First-principles data

compound & space group & system & theory & volume [Å³ per atom] \\
\hline
Ga$_{3}$AlN$_{2}$As$_{2}$ & P3m1 & - & TPSS & 17 \\
YSc2AlN4 & P2/m & -4.5% uniaxial strain along [010] & PBEsol & 11 \\
W2Mo5 & C2/m & - & EAM (force field) & 16 \\
MgSnO$_{3}$ & R3m & - & r2SCAN & 13 \\
LuPdGe & P6$_{3}$mc & - & PW91 & 19 \\
KCu$_{2}$PBr & I4mm & P = 2 GPa & PBE & 21 \\
MgZnO$_{2}$ & Pmn2$_{1}$ & -1% (001) biaxial strain & PBE & 12 \\
NbWO$_{4}$ & Cmmm & - & PBEsol & 11 \\